- LuWN$_{3}$ in C2/m, #12: DFT (PBEsol) ΔE$_{f}$ -1.0 eV/atom
- Cu3AlGa2Te6 in Cm, Cm order with 40% unlike pairs: PET-MAD-S 1.6 (machine-learned potential) ΔE$_{f}$ -0.3 eV/atom